Simulation summary

Within r²SCAN, the (11-20) face of delafossite LaCuO2 (space group R-3m) (9.6 Å thin film) is found to have an electron affinity of 1.3 eV.
Within PBEsol, the (010) surface of SnGeN2 (space group Ima2) (7.7 Å film) is found to have an ionization potential of 4.7 eV.
A neutral nickel vacancy (V_Ni) in fluorite-type NiSi2 (supercell of 24 atoms) was studied in PBE, where its density of states N(E) averaged over approximately EF ± 0.4 eV equals 0.300 states/eV per atom.
Within HSE06@PBE, MgCd2S2Se (space group P3m1) is found to have a computed Eg^dir of 2.276 eV.